Calculated properties

Pb<sub>5</sub>S<sub>5</sub>SnTe [P3m1, No. 156], Al-for-Sn substitution, site fraction 1/4
functional: r2SCAN+rVV10
remark: doubtful: the cells may differ in a second way, such as a distortion that only some of them made, so their differences needn't come from the stated change
lattice constant a: 4.052 Å
unit-cell parameter c: 23.58 Å